First-principles data

Compound & Symmetry & observed & Functional & Superconducting temperature by isotropic Eliashberg theory [K] \\
\hline
CdAu₂La₂ & P4/mbm, No. 127 & - & isotropic Eliashberg theory in PBEsol & 0.8 \\
GaTi₄N₂H & P3m1, No. 156 & - & isotropic Eliashberg theory in PBEsol & 0.0 \\
NaSrPt2H6 & P4/mmm & - & isotropic Eliashberg theory in r²SCAN & 13.3 \\
PdNa₂H₂ & I4/mmm, No. 139 & - & isotropic Eliashberg theory in PBEsol & 0.0 \\
BiRhSc & F4̄3m, No. 216 & - & isotropic Eliashberg theory in PBEsol & 0.5 \\
Ga₇Sr & P4/mmm, No. 123 & - & isotropic Eliashberg theory in PBEsol & 0.4 \\
Hf3Te2 & I4/mmm & - & isotropic Eliashberg theory in PBEsol & 0.1 \\
PdAsH & Imma, No. 74 & - & isotropic Eliashberg theory in PBEsol & 6.7 \\
Pt₃SrAs & P4mm, No. 99 & - & isotropic Eliashberg theory in PBEsol & 6.1 \\
uranium trisilicide & Pm3̄m, No. 221 & - & isotropic Eliashberg theory in PBEsol & 0.0 \\
ScHf3C4 & Pm-3m & - & isotropic Eliashberg theory in PBEsol & 0.0 \\
LaTc2Ga2B & P4/mmm & - & isotropic Eliashberg theory in PBEsol & 0.0 \\
YLa & I4₁/amd, No. 141 & YLa (phase not stated): superconducting temperature = 1.7 K & isotropic Eliashberg theory in PBEsol & 9.7 \\
Ni3Sn-type InTi₃ & - & - & isotropic Eliashberg theory in PBEsol & 0.0 \\
PdBa₂ & R3̄m, No. 166 & - & isotropic Eliashberg theory in PBEsol & 0.0 \\
HfY₂N₃ & Immm, No. 71 & - & isotropic Eliashberg theory in PBEsol & 0.3 \\